Simulation summary

Q: What does DFT-PBE give for the sodium gold sulfide NaAuS (space group #138)?
A: The shear elastic modulus is 10.4 GPa and the modulus of elasticity is 28 GPa.

Q: What does r²SCAN+rVV10 give for NiIBr (space group I4/m)?
A: The mean atomic volume is 27.8 Å³/atom.

Q: What does DFT (r2SCAN) give for the V-Cr-Rh compound VCrRh6 (space group #225)?
A: The shear elastic modulus is 156.7 GPa and the modulus of elasticity is 390 GPa.

Q: What does DFT-PBE give for AlP3Si (space group #62)?
A: The net magnetization is 0.00 μB/atom.